Calculated properties

With PBEsol on HSE06 geometries, we obtain for a tungsten interstitial defect (W_i) in cubic gallium arsenide (charge +1, spin 1/2, about C3v symmetry, nucleus: As with 4 Ga at 2.46 to 2.50 Å and 1 W at 2.89 Å, 2.89 Å from the atom with the most spin, mean of 3 alike) (remark: the isotropic part lacks core polarization; in a test radical the isotropic part was over 25% off the all-electron value) a ⁷⁵As isotropic hyperfine coupling constant a_iso of -3.18 MHz and a ⁷⁵As anisotropic hyperfine constant b (A∥ = a + 2b) of -2.35 MHz.